{"formula": "Mg2SeTe", "sg": "I-42d", "case": "(110) surface, 4.4 Å film", "xc": "r²SCAN+D4", "surface energy [J/m²]": 0.44}
{"formula": "Hf4SbAs2P", "sg": "P-6m2", "case": "(11-20) surface, 9.4 Å film", "xc": "MACE-MPA-0 (machine-learned potential)", "surface energy [J/m²]": 1.26}
{"formula": "cubic In3Sn(111) surface", "sg": "Pm-3m", "case": "d_slab = 13.6 Å", "xc": "PET-OMat-S (machine-learned potential)", "surface energy [J/m²]": 0.29}
{"formula": "HfZrAg2", "sg": "P4mm", "case": "(110) surface, 9.7 Å film", "xc": "DFT (r2SCAN)", "surface energy [J/m²]": 1.67}
{"formula": "cubic ScZrZn2(110) surface", "sg": "Fm-3m", "case": "d_slab = 11.6 Å", "xc": "HSE12s+SOC", "remark": "doubtful: it includes the strain energy of another functional's geometry", "surface energy [J/m²]": 1.57}
{"formula": "tetragonal Mg3La4Y(110) surface", "sg": "P4/mmm", "case": "d_slab = 5.4 Å", "xc": "vdW-DF-cx", "remark": "doubtful: it includes the strain energy of another functional's geometry", "surface energy [J/m²]": 1.03}
{"formula": "hexagonal HfCu2(11-20) surface", "sg": "P6/mmm", "case": "d_slab = 12.7 Å", "xc": "HSE03", "remark": "doubtful: it includes the strain energy of another functional's geometry", "surface energy [J/m²]": 1.94}
{"formula": "tetragonal Zr4RhGe(100) surface", "sg": "I422", "case": "d_slab = 13.1 Å", "xc": "hybrid DFT (HSE06)", "remark": "doubtful: it includes the strain energy of another functional's geometry", "surface energy [J/m²]": 2.06}
{"formula": "tetragonal Y2ScIn2(101) surface", "sg": "P4/mbm", "case": "d_slab = 7.6 Å", "xc": "DFT (r2SCAN)", "surface energy [J/m²]": 1.28}
{"formula": "tetragonal TiNbRu2(110) surface", "sg": "P4/mmm", "case": "d_slab = 6.5 Å", "xc": "DFT-PBEsol", "surface energy [J/m²]": 2.58}
{"formula": "CaAgGe2", "sg": "Pnma", "case": "(010) surface, 10.8 Å film", "xc": "MACE-MPA-0 (machine-learned potential)", "surface energy [J/m²]": 0.77}
{"formula": "Cu2CdGeS3Se", "sg": "Cm", "case": "(010) surface, 3.9 Å film", "xc": "r²SCAN+rVV10", "surface energy [J/m²]": 0.66}
{"formula": "monoclinic KZrSe2F(010) surface", "sg": "P2_1/m", "case": "d_slab = 3.8 Å", "xc": "DFT (r2SCAN)", "surface energy [J/m²]": 0.40}
{"formula": "hexagonal Mn2AsSb(11-20) surface", "sg": "P-6m2", "case": "d_slab = 7.5 Å", "xc": "HISS", "remark": "doubtful: it includes the strain energy of another functional's geometry", "surface energy [J/m²]": 0.77}
{"formula": "Rb2PdH2", "sg": "I4/mmm", "case": "(001) surface, 19.0 Å film", "xc": "AM05", "surface energy [J/m²]": 0.09}
{"formula": "tetragonal PdPtGe(100) surface", "sg": "P4/nmm", "case": "d_slab = 5.7 Å", "xc": "MS-B86bl", "remark": "doubtful: it includes the strain energy of another functional's geometry", "surface energy [J/m²]": 1.37}
{"formula": "rhombohedral SrLaTeSe(11-20) surface", "sg": "R3m", "case": "d_slab = 11.0 Å", "xc": "DFT-PBEsol", "surface energy [J/m²]": 0.77}
{"formula": "monoclinic Pb5STe4(010) surface", "sg": "C2/m", "case": "d_slab = 4.5 Å", "xc": "DFT-PBEsol", "surface energy [J/m²]": 0.26}
{"formula": "hexagonal Zr4InGeN2(11-20) surface", "sg": "P-6m2", "case": "d_slab = 8.1 Å", "xc": "r²SCAN+SOC", "remark": "doubtful: it includes the strain energy of another functional's geometry", "surface energy [J/m²]": 1.68}
{"formula": "tetragonal ZrTi2V2N5(110) surface", "sg": "I4/mmm", "case": "d_slab = 8.5 Å", "xc": "MACE-MPA-0 (machine-learned potential)", "surface energy [J/m²]": 1.03}
{"formula": "tetragonal Au5Zn4Ge(110) surface", "sg": "P4/mmm", "case": "d_slab = 4.5 Å", "xc": "DFT-PBEsol", "surface energy [J/m²]": 0.75}
{"formula": "Ru4Ni", "sg": "Immm", "case": "(010) surface, 7.4 Å film", "xc": "DFT (r2SCAN)", "surface energy [J/m²]": 3.10}
{"formula": "tetragonal Ba2Ag(101) surface", "sg": "I4/mmm", "case": "d_slab = 11.7 Å", "xc": "HSEsol+SOC", "remark": "doubtful: it includes the strain energy of another functional's geometry", "surface energy [J/m²]": 0.54}
{"formula": "TaW2Mo2", "sg": "R-3m", "case": "(0001) surface, 9.1 Å film", "xc": "EAM (force field)", "surface energy [J/m²]": 2.67}